First-principles data

crystal, symmetry, system, functional, result
CaB2Se4, Cccm, -, r²SCAN+rVV10, volume 20.7 Å³ per atom
TaNO, I41md, +1.5% isotropic strain within the (001) plane, PET-OMAD-S (machine-learned potential), "energy relative to the unstrained cell 6.112 meV/atom; mean in-plane stress, positive in tension 4.877 GPa"